At the r2SCAN+rVV10 level, tetragonal Ba$_{2}$SnO$_{4}$(001) on a cubic MgSe$_{2}$(100) substrate shows a work of separation per unit area of 0.330 J/m2, a minimum distance across the interface d$_{min}$ of 3.04 Å and a dipole-induced potential shift at the interface of -0.818 eV.

At the r2SCAN+rVV10 level, hexagonal Nb$_{3}$Se$_{4}$(10$\bar{1}$0) on a cubic Na(110) substrate shows a work of separation per unit area of 1.17 J/m2, a minimum distance across the interface d$_{min}$ of 2.85 Å and an interfacial contact potential of 2.06 eV.

At the r2SCAN+rVV10 level, orthorhombic CrB$_{4}$(101) on a cubic LuMg(100) substrate shows a work of separation per unit area of 3.31 J/m2, a minimum distance across the interface d$_{min}$ of 2.38 Å and an interfacial contact potential of 2.08 eV.

At the r2SCAN+rVV10 level, P-3m1 ZrS2(0001) on R-3 Y6WO12(11-20) shows a work of separation per unit area of 0.691 J/m2, a minimum distance across the interface d$_{min}$ of 1.92 Å and a dipole-induced potential shift at the interface of 1.56 eV.

According to r2SCAN+rVV10, orthorhombic PtSi(101) on a hexagonal LaSeF(0001) substrate (remark: this method failed a lab check: work of separation) has a work of separation per unit area of 1.01 J/m2.

According to r2SCAN+rVV10, tetragonal HfO$_{2}$(101) on an orthorhombic BaPdS$_{2}$(110) substrate has a work of separation per unit area of 0.672 J/m2, a minimum distance across the interface d$_{min}$ of 2.56 Å and a dipole-induced potential shift at the interface of 1.02 eV.

At the r2SCAN+rVV10 level, cubic ScPd$_{3}$(100) on a tetragonal MoB(001) substrate shows a work of separation per unit area of 3.69 J/m2, a minimum distance across the interface d$_{min}$ of 2.03 Å and an interfacial contact potential of 0.0906 eV.

According to r2SCAN+rVV10, P63/mmc Dy(0001) on P4/mbm V3B2(100) has a work of separation per unit area of 3.74 J/m2, a minimum distance across the interface d$_{min}$ of 2.64 Å and an interfacial contact potential of -0.275 eV.